crystal & symmetry & system & method & remark & result \\
\hline
C$_{3}$MoN$_{3}$Ta$_{5}$ & P3m1 & uniaxial strain ∥ [11-20]: -1% & PET-OMat-S (machine-learned potential) & - & elastic strain energy 1.456 meV per atom; uniaxial stress (+ tensile, − compressive) -4.463 GPa \\
Ge$_{2}$Sb$_{2}$Se$_{2}$Te$_{3}$ & Cm & under biaxial strain of +1.5% in the (100) plane & SevenNet-l3i5 (machine-learned potential) & - & elastic strain energy 3.135 meV per atom; mean biaxial stress (tension positive) 1.079 GPa \\
orthorhombic tridymite (silica) & C222$_{1}$ & under biaxial strain of +1.5% in the (001) plane & Vashishta (force field) & - & elastic strain energy 1.298 meV per atom; mean biaxial stress (tension positive) 0.942 GPa \\
AsB$_{2}$GaN$_{2}$ & Cm & under biaxial strain of +1.2% in the (001) plane & DFT-LDA & - & elastic strain energy 3.325 meV per atom; mean biaxial stress (tension positive) 4.627 GPa \\
Pb$_{3}$SeSnTe$_{3}$ & P4/mmm & uniaxial strain ∥ [110]: -1% & DFT (PBEsol) & - & elastic strain energy 1.460 meV per atom; uniaxial stress (+ tensile, − compressive) -1.416 GPa \\
CuRbTe & P4/nmm & under biaxial strain of +1% in the (001) plane & DFT (PBE) & - & elastic strain energy 0.702 meV per atom; mean biaxial stress (tension positive) 0.401 GPa \\
ordered Hg$_{0.5}$Zn$_{0.5}$S & P3m1 & under biaxial strain of +1% in the (11-20) plane & PET-OMat-S (machine-learned potential) & - & elastic strain energy 1.461 meV per atom; mean biaxial stress (tension positive) 0.995 GPa \\
PbSn & R-3m & under biaxial strain of -3% in the (10-10) plane & DFT (PBE) & doubtful & elastic strain energy -0.002 meV per atom \\
ordered Hg$_{0.5}$Mg$_{0.5}$S & P3m1 & uniaxial strain ∥ [0001]: -2% & DFT (PBE) & - & elastic strain energy 2.021 meV per atom; uniaxial stress (+ tensile, − compressive) -1.262 GPa \\
ordered Si$_{0.5}$Ge$_{0.25}$Sn$_{0.25}$ & P-4m2 & under biaxial strain of +0.5% in the (110) plane & DFT-LDA & - & elastic strain energy 0.454 meV per atom; mean biaxial stress (tension positive) 0.636 GPa \\
wurtzite zinc selenide & P6$_{3}$mc & under biaxial strain of +2% in the (0001) plane & Stillinger-Weber (force field) & - & elastic strain energy 6.550 meV per atom; mean biaxial stress (tension positive) 2.375 GPa \\
HfN$_{2}$W & P-6m2 & (0001) in-plane biaxial strain of +2.4%, no out-of-plane cell relaxation & SevenNet-0 (machine-learned potential) & - & elastic strain energy 16.78 meV per atom; mean biaxial stress (tension positive) 9.326 GPa \\